vdW-DF3-opt2 run on NbTi₂C₂N [P3m1] finished: formation energy = -1.17 eV per atom
SevenNet-0 (machine-learned potential) run on W₂Ta₃ [C2/m] finished: formation energy = -0.16 eV per atom
HSE run on BaMgSi3 [I-4m2] finished: formation energy = -0.14 eV per atom
r²SCAN run on KNO₃ [R3m] finished: formation energy = -1.07 eV per atom [experiment: KNO3 (rhomb): formation enthalpy -494.5 kJ/mol (298 K)]
r2SCAN+rVV10 run on HfTiS₂Se₂ [P3m1] finished: formation energy = -1.56 eV per atom
LDA run on MgNi2Ga [P4/mmm] (remark: doubtful: it includes the strain energy of another functional's geometry) finished: formation energy = -0.32 eV per atom
HSE run on LiNaGeF₆ [P312] finished: formation energy = -2.85 eV per atom
HSE run on Sc2SbTe [P-6m2] (remark: doubtful: it includes the strain energy of another functional's geometry) finished: formation energy = -1.27 eV per atom
AM05 run on NbMo2RuN4 [P3m1] (remark: doubtful: it includes the strain energy of another functional's geometry) finished: formation energy = -0.43 eV per atom
MACE-MPA-0 (machine-learned potential) run on ordered Mg₀.₅Hg₀.₅O [Pmmn] finished: formation energy = -1.51 eV per atom
GGA-PBEsol run on Sc₄CuRuAg₄ [Cmmm] finished: formation energy = -0.35 eV per atom
SCAN run on Mg₅TiAl₂ [C222] (remark: doubtful: it includes the strain energy of another functional's geometry) finished: formation energy = 0.00 eV per atom